Calculated properties

r2SCAN run on Ni at the [001] Σ13 (320) symmetric tilt grain boundary in fcc Cu, lowest-energy site, one solute atom per 0.69 nm² finished: shortest Ni–Cu interatomic distance involving the solute = 2.35 angstrom, q_Bader of the Ni solute = -0.09 e, V_Vor(Ni solute) = 11.1 Å³